Calculated properties

crystal; symmetry; system; theory; largest spin moment on one atom [μB]
CrCl3 (chromic chloride); -; freestanding sheet, with the lattice vectors of CrBr3; PW91; 2.770
monoclinic Na2FeS2O6; C2/m; -; r2SCAN meta-GGA; 3.650